compound  system  theory  remark  reactive adsorption energy from the gas (negative if exothermic) [eV]
ClF3/β-Si3N4(0001) (clean surface)  coverage 0.67 per nm², reacted: split into Cl (on N) and 3 × F (on Si), 3 Cl-F bonds opened  RPBE-D3//r2SCAN+rVV10  not checked against measurements; the surface is metastable, as it has a lower form  -11.45
XeF2 on the clean wurtzite ZnO(10-10) surface  coverage 0.75 per nm², reacted: split into Xe (on Zn) and 2 × F (on Zn), 2 Xe-F bonds opened  rev-vdW-DF2//r2SCAN+rVV10  not checked against measurements; other products may be lower  -2.35